[r²SCAN] alpha-Ta2C (space group P-3m1), (0001) surface, ending in Ta over C: outer atoms move out from slab middle (Ta) = -0.02 Å
[HSE] zinc blende gallium monoarsenide (space group F-43m, #216), As–Se defect pair (As_Ga–Se_As): binding energy (positive if they attract) (Fermi level at the valence band's top) = -0.71 eV, binding energy (positive if they attract) (Fermi level at mid-gap) = 0.45 eV, binding energy (positive if they attract) (Fermi level at the conduction band's bottom) = 0.63 eV, binding energy (positive if they attract) (between neutral defects) = 0.63 eV